First-principles data

When a (100) slab of CoSn2 (about 13 Å thick, with Zr for the outermost Sn) is calculated with DFT (PBEsol), the work function is 3.08 eV.
When the (100) facet of BaIr2In5 [Immm, #71] (8.7 Å film) is calculated with DFT (PBEsol), the work function is 3.95 eV.
When the (110) facet of Nb5Mo4Al [P4/mmm, #123] (6.9 Å film) is calculated with HSE03, the work function is 4.69 eV.
When the (11-20) surface of ScZrPSe [R3m] (5.5 Å film) is calculated with r2SCAN+rVV10, the work function is 3.61 eV.
When the (110) facet of Ti3Co2 [P4/mmm, #123] (8.3 Å film) is calculated with r2SCAN meta-GGA (remark: doubtful), the work function is 4.10 eV.
When the (10-11) facet of RhPt2Sn4 [R-3m, #166] (7.2 Å film) is calculated with r2SCAN+SOC, the work function is 4.32 eV.
When the (101) surface of RhAuIn4 [P4/mmm] (11.1 Å film) is calculated with BEEF-vdW, the work function is 4.21 eV.
When the (110) facet of Mg3ZnAl [C2/m, #12] (8.4 Å film) is calculated with r2SCAN meta-GGA, the work function is 3.55 eV.
We ran r2SCAN meta-GGA on the (110) facet of FeB-type TiSi (9.5 Å film) and found that its work function is 4.05 eV.
We ran HSE06 hybrid DFT on a Se-for-P substitution (site 2 of 4) in a sheet of SiP2 (1 in 32) (remark: doubtful) and found that its work function is 4.31 eV.
We ran HSEsol on the (0001) facet of La2Pd6B [R-3m, #166] (10.3 Å film) (remark: doubtful) and found that its work function is 3.96 eV.
We ran HSE06 hybrid DFT on the (110) facet of Sc5CoNi4 [P4/mmm, #123] (4.4 Å film) (remark: doubtful) and found that its work function is 3.26 eV.
We ran HSE06 hybrid DFT on the (100) facet of V8Mo [I4/mmm, #139] (17.9 Å film) and found that its work function is 3.61 eV.
We ran r2SCAN meta-GGA on the (110) facet of AgCu2Zn3 [P4/mmm, #123] (8.0 Å film) and found that its work function is 4.58 eV.
We ran r2SCAN meta-GGA on a (110) slab of ordered SrMg0.5Zn0.5 (about 14 Å thick (on the ordered crystal's own axes), with Hg for the outermost Zn) and found that its work function is 2.77 eV.
When the (010) facet of BaSbAs [P2_1/m, #11] (6.4 Å film) is calculated with r2SCAN meta-GGA, the work function is 3.36 eV.
When the (100) facet of CePtSi [I4_1md, #109] (4.1 Å film) is calculated with r2SCAN meta-GGA, the work function is 2.84 eV.
We ran HSE12s on the (110) facet of TiVRuSn [F-43m, #216] (8.9 Å film) and found that its work function is 4.28 eV.
We ran rVV10 on a Bi-for-Se substitution (next to 3 Sn) in a sheet of Sn3TeSe8 (1 in 24) (remark: doubtful) and found that its work function is 5.75 eV.
When the (11-20) facet of IrCo2Ni [P-6m2, #187] (3.9 Å film) is calculated with HSE03, the work function is 4.37 eV.
We ran HSE06 hybrid DFT on a (100) slab of NiAu2In (about 8 Å thick ({110} on the underlying tetragonal axes)) and found that its work function is 4.62 eV.
We ran DFT (PBEsol) on the (010) surface of In6Ga2Bi [C2/m] (4.7 Å film) and found that its work function is 3.90 eV.
When the (11-20) facet of LiSrZnF6 [P312, #149] (5.1 Å film) is calculated with DFT-LDA, the work function is 8.84 eV.
When a free-standing 2D crystal of PdNb2S4Se2 [C2/m, #12] (2 layers) is calculated with HSE06+D3(BJ) (remark: doubtful), the work function is 5.44 eV.
When the (11-20) surface of ScZrN2 [R-3m] (11.2 Å film) is calculated with DFT (PBEsol), the work function is 2.66 eV.
We ran WC on the (110) surface of MoMn2Ga [P4/mmm] (4.2 Å film) (remark: doubtful) and found that its work function is 4.56 eV.
When the (001) facet of Pd8CuGe2 [Immm, #71] (11.5 Å film) is calculated with r2SCAN meta-GGA, the work function is 4.94 eV.
We ran TM on the (11-20) facet of Mg2InN [R-3m, #166] (9.6 Å film) and found that its work function is 3.82 eV.
When a (110) slab of Au8Ag (about 12 Å thick ({100} on the underlying cubic axes), with Pd for the outermost Au) is calculated with HSE06 hybrid DFT, the work function is 4.99 eV.
We ran DFT (PBEsol) on the (11-20) facet of NiAgCu2 [R3m, #160] (5.3 Å film) and found that its work function is 4.45 eV.
When the (110) facet of Ca3Ag2Zn [P4/mmm, #123] (7.7 Å film) is calculated with DFT (PBEsol), the work function is 3.03 eV.
When the (100) facet of SrCuGe [I4_1md, #109] (8.6 Å film) is calculated with DFT (PBEsol), the work function is 3.19 eV.